DFT results

With PBE, we obtain for tetragonal La2Ru2Ag(105) surface (I4/mmm) (remark: perhaps lowered by a distortion) a γ_surf of 0.1 J/m2.
With r2SCAN, we obtain for orthorhombic SrSnWO5(001) surface (Pnma) a γ_surf of 0.2 J/m2.
Calculations on tetragonal ordered Na0.5Li0.5HfGe(001) surface (P-4m2) with PBE yield a γ_surf of 0.5 J/m2.
With r2SCAN, we obtain for orthorhombic Ca2Ru2Al(001) surface (Immm) a γ_surf of 0.8 J/m2.
With r2SCAN+rVV10, we obtain for tetragonal YOs2Si2(001) surface (I4/mmm) a γ_surf of 2.0 J/m2.
With PBE, we obtain for cubic CuAu3(221) surface (Pm-3m) a γ_surf of 0.9 J/m2.
Calculations on cubic Li5Pd8Pb3(110) surface (Pm-3m) with r2SCAN+rVV10 yield a γ_surf of 1.1 J/m2.
With r2SCAN, we obtain for rhombohedral Ba6Sr2Pt3P3(21-31) surface (R3) a γ_surf of 0.5 J/m2.
With r2SCAN, we obtain for tetragonal AcPdSi(101) surface (I4_1md) a γ_surf of 1.2 J/m2.
Calculations on trigonal RbLaCu2Sb2(0001) surface (P-3m1) with r2SCAN yield a γ_surf of 0.4 J/m2.
Calculations on tetragonal La4Pb(101) surface (I4/m) with r2SCAN+rVV10 yield a γ_surf of 1.0 J/m2.
Calculations on orthorhombic Cs2Pt2Sn(001) surface (Immm) with PBE yield a γ_surf of 0.0 J/m2.
With r2SCAN+rVV10, we obtain for the (001) surface of SrMo2N3 (C2/m) (another cut) a γ_surf of 1.5 J/m2.
With r2SCAN, we obtain for the (331) surface of LuPd2Sn (Fm-3m) a γ_surf of 1.3 J/m2.
With r2SCAN+rVV10, we obtain for the (10-10) surface plane of hexagonal Hf2Se (dihafnium selenide) (P6_3/mmc) a γ_surf of 1.9 J/m2.
With r2SCAN+rVV10, we obtain for tetragonal KTaN2(100) surface (I-42d) a γ_surf of 1.9 J/m2.